| Crystal | Symmetry | Case | Method | Result |
|---|---|---|---|---|
| FeSi<sub>2</sub>Ta<sub>2</sub> | P4/mbm, No. 127 | - | PET-OMat-S (machine-learned potential) | atomic volume 14.3 Å³/atom |
| MgO<sub>4</sub>Ti<sub>2</sub> | Cmcm, No. 63 | -3% (001) biaxial strain | PBEsol+DMFT | calculated bandgap energy 0.00 eV |
| In<sub>3</sub>Lu | Pm-3m, No. 221 | - | SevenNet-l3i5 (machine-learned potential) | G<sub>VRH</sub> 11.62 GPa; aggregate Young's modulus Y (VRH) 32.51 GPa; elastic modulus C<sub>11</sub> 66.21 GPa; elastic modulus C<sub>12</sub> 46.92 GPa; elastic modulus C<sub>44</sub> 13.16 GPa; ν (Hill average) 0.398 |
| CrIr<sub>3</sub> | Pm-3m, No. 221 | uniaxially strained by +1.5% along [111] | DFT (LDA) | atomic volume 13.4 Å³/atom |